Calculated properties

antifluorite Ir$_{2}$P(111) on hexagonal InN(10$\bar{1}$0) was studied in r2SCAN+rVV10 with HSE06 band edges (remark: this method failed a lab check: a barrier's change between two metals on one substrate), where its n-type SBH equals -0.513 eV and its p-type SBH equals 1.20 eV.
Within r2SCAN+rVV10 with HSE06 band edges, monoclinic Nb$_{6}$C$_{5}$(021) on tetragonal MgF$_{2}$(101) (remark: this method failed a lab check: a barrier's change between two metals on one substrate) is found to have an n-type SBH of 2.26 eV and a p-type SBH of 7.38 eV.